Computed values

| Compound | Space group | Case | Functional | Surface formation energy of the most stable termination of the (010) facet at the upper limit of the bismuth chemical potential [J/m²] |
|---|---|---|---|---|
| CaBi2 | Cmcm | face: (0 1 0), rich: Bi | r2SCAN+rVV10 | 0.54 |